When a neutral N vacancy defect (VN) in CaMn2NAs (Cmcm) (30-atom supercell, elemental reference states) is calculated with HSE06 (remark: doubtful: it includes the strain energy of another functional's geometry), the defect formation enthalpy ΔHf is 2.6 eV. We ran PBEsol on a neutral Cs vacancy in CsPbI3 (Cmcm) (30-atom cell, from the pure elements) and found that its defect formation enthalpy ΔHf is 3.9 eV. We ran MACE-MPA-0+D3(BJ) (machine-learned potential) on a neutral S vacancy defect (VS) (site 1 of 3) in Sb2SSeTe (P1) (30-atom supercell, elemental reference states) and found that its defect formation enthalpy ΔHf is 1.2 eV. We ran PBEsol on a neutral S vacancy defect (VS) (site 1 of 4) in In5S7 (C2/m) (36-atom cell, S-rich growth conditions) and found that its defect formation enthalpy ΔHf is 1.9 eV. We ran PET-MAD-S 1.6+D3(BJ) (machine-learned potential) on a neutral Cd vacancy (site 4 of 6) in MgCd6Se6Te (R3m) (42-atom cell, from the pure elements) and found that its defect formation enthalpy ΔHf is 3.4 eV. We ran HSE06 on a neutral Sc vacancy defect (VSc) in ScNi4Au (F-43m) (24-atom supercell, elemental reference states) (remark: doubtful: it includes the strain energy of another functional's geometry) and found that its defect formation enthalpy ΔHf is 5.5 eV. When a neutral Ag vacancy (next to 6 Ag and 8 Sc) in Sc6Ag5Cu (Immm) (24-atom cell, from the pure elements) is calculated with PBEsol, the defect formation enthalpy ΔHf is 1.5 eV. When a neutral Al antisite on the In site (AlIn) (site 1 of 3) in Sc4In3AlN8 (Pm) (32-atom supercell, elemental reference states) is calculated with r2SCAN+SOC (remark: doubtful: it includes the strain energy of another functional's geometry), the defect formation enthalpy ΔHf is -2.3 eV. When a neutral interstitial H atom (H_{i}) in In8P5As2Sb (Amm2) (32-atom supercell, elemental reference states) is calculated with LDA (remark: doubtful: it includes the strain energy of another functional's geometry), the defect formation enthalpy ΔHf is 0.6 eV. We ran r2SCAN+SOC on a neutral Sc vacancy defect (VSc) (site 3 of 3) in YSc3C2S2 (P3m1) (32-atom supercell, elemental reference states) (remark: doubtful: it includes the strain energy of another functional's geometry) and found that its defect formation enthalpy ΔHf is 7.6 eV. When a neutral Zr antisite on the Ir site (ZrIr) in Zr4IrGa (P4/mcc) (24-atom supercell, elemental reference states) is calculated with AM05 (remark: doubtful: it includes the strain energy of another functional's geometry), the defect formation enthalpy ΔHf is 2.7 eV. When a neutral Cu vacancy defect (VCu) (next to 6 Cu and 6 Pt) in Pt2Cu3 (P4_2/m) (40-atom cell, Cu-rich growth conditions) is calculated with PBEsol, the defect formation enthalpy ΔHf is 1.6 eV. When a neutral In vacancy defect (VIn) (site 2 of 5) in ordered In0.625Al0.375As (Cm) (32-atom supercell, elemental reference states) is calculated with r2SCAN+D3(BJ) (remark: doubtful: it includes the strain energy of another functional's geometry), the defect formation enthalpy ΔHf is 3.9 eV. We ran r2SCAN on a neutral Se antisite on the Te site (SeTe) (site 1 of 3) in Pb6SSe2Te3 (P3m1) (36-atom supercell, elemental reference states) and found that its defect formation enthalpy ΔHf is -0.3 eV. When a neutral O interstitial in PtSTe (C2/m) (36-atom cell, from the pure elements) is calculated with MACE-MPA-0 (machine-learned potential) (remark: doubtful: it includes the strain energy of another functional's geometry), the defect formation enthalpy ΔHf is -0.6 eV. When a neutral Br vacancy defect (VBr) (site 1 of 4) in phosphorus(V) bromide (Pbcm) (48-atom cell, Br-rich growth conditions) is calculated with LDA (remark: doubtful: it includes the strain energy of another functional's geometry), the defect formation enthalpy ΔHf is 2.1 eV. We ran PET-OMat-S (machine-learned potential) on a neutral In vacancy defect (VIn) (site 1 of 5) in Ba2AgIn7 (P-4m2) (30-atom supercell, elemental reference states) and found that its defect formation enthalpy ΔHf is 0.5 eV. We ran BEEF-vdW on a neutral interstitial C atom (C_{i}) in Pd2AuAgSn4 (P-3m1) (32-atom supercell, elemental reference states) (remark: doubtful: it includes the strain energy of another functional's geometry) and found that its defect formation enthalpy ΔHf is 3.9 eV. We ran MACE-MPA-0 (machine-learned potential) on a neutral P vacancy defect (VP) (site 7 of 8) in ordered Ga0.5Al0.5P (P3m1) (48-atom supercell, elemental reference states) and found that its defect formation enthalpy ΔHf is 3.2 eV. When a neutral C vacancy defect (VC) (site 3 of 3) in Sn3Si4C3 (P1) (30-atom supercell, elemental reference states) is calculated with PET-OMAD-S (machine-learned potential) (remark: doubtful: the cell isn't fully relaxed), the defect formation enthalpy ΔHf is -2.2 eV. We ran MACE-MPA-0 (machine-learned potential) on a neutral Zr vacancy defect (VZr) in Zr2Ta2MoC5 (C2/m) (30-atom supercell, elemental reference states) and found that its defect formation enthalpy ΔHf is 5.3 eV. We ran MACE-MPA-0 (machine-learned potential) on a neutral Os vacancy defect (VOs) in Cs2OsCl4Br2 (I4/mmm) (36-atom supercell, elemental reference states) and found that its defect formation enthalpy ΔHf is 3.4 eV. When a neutral S antisite on the vanadium site (S_{V}) (14-fold site) in V2S (P4/nmm) (24-atom cell, V-rich growth conditions) is calculated with LDA (remark: doubtful: it includes the strain energy of another functional's geometry), the defect formation enthalpy ΔHf is 2.3 eV. We ran HSE06 on a neutral Ta vacancy defect (VTa) (site 1 of 2) in Ti3Ta2Nb2Ru7 (Pm) (28-atom supercell, elemental reference states) (remark: doubtful: it includes the strain energy of another functional's geometry) and found that its defect formation enthalpy ΔHf is 2.7 eV. When the neutral Ca self-interstitial (Ca_{i}) in CaLaAl2Si2 (P-3m1) (24-atom supercell, elemental reference states) is calculated with HSE06 (remark: doubtful: it includes the strain energy of another functional's geometry), the defect formation enthalpy ΔHf is 2.6 eV. When a neutral O vacancy in InCu3O2 (Pccm) (24-atom cell, from the pure elements) is calculated with SOGGA11 (remark: doubtful: it includes the strain energy of another functional's geometry), the defect formation enthalpy ΔHf is 1.3 eV. When a neutral interstitial N atom (N_{i}) in Pt4Cu3Sn (I4/mmm) (32-atom supercell, elemental reference states) is calculated with PET-OMat-S (machine-learned potential), the defect formation enthalpy ΔHf is 3.0 eV. When a neutral Zn antisite on the Be site (ZnBe) (site 3 of 5) in Be5Zn5S8Te2 (Cm) (40-atom supercell, elemental reference states) is calculated with HSE06, the defect formation enthalpy ΔHf is 0.3 eV. When a neutral W-on-Ta antisite (site 2 of 2) in Ta2WMoN4 (P3m1) (32-atom cell, from the pure elements) is calculated with r2SCAN, the defect formation enthalpy ΔHf is 1.5 eV. When a neutral Se vacancy defect (VSe) (next to 3 Hg and 1 Mg) in Mg2HgZn2Se5 (Cm) (30-atom supercell, elemental reference states) is calculated with SOGGA (remark: doubtful: it includes the strain energy of another functional's geometry), the defect formation enthalpy ΔHf is 1.8 eV. We ran PBEsol on a neutral La vacancy defect (VLa) (5-fold site) in La3NPBi (P2_1/m) (24-atom supercell, elemental reference states) and found that its defect formation enthalpy ΔHf is 4.8 eV. When the neutral Al self-interstitial (Al_{i}) in LaIr2Al3 (P6/mmm) (36-atom supercell, elemental reference states) is calculated with vdW-DF (remark: doubtful: it includes the strain energy of another functional's geometry), the defect formation enthalpy ΔHf is 3.5 eV.